First-principles data

- Cr2 Ni5 Rh2 (space group C2/m): r²SCAN distance between the nearest chromium and nickel atoms 2.50 Å, d_NN(Ni–Ni) 2.51 Å, distance between the nearest nickel and rhodium atoms 2.51 Å
- Ag1 Ga1 Te2 (space group I-42d): HSE06 computed min. direct gap 1.24 eV, computed band gap with SOC 1.02 eV, computed lowest direct bandgap including spin-orbit interaction 1.02 eV [measured: band gap 1.32 eV (chalcopyrite, 298 K, direct), band gap 1.32 eV (chalcopyrite, 300 K)]
- ordered Hf0.5Zr0.5O2 (space group I4_1md): r²SCAN effective mass of electrons 1.00 mₑ
- MgRu6P4 (space group P-6m2): r²SCAN worst-axis ρ_0λ 26.7 ×10⁻¹⁶ Ω m²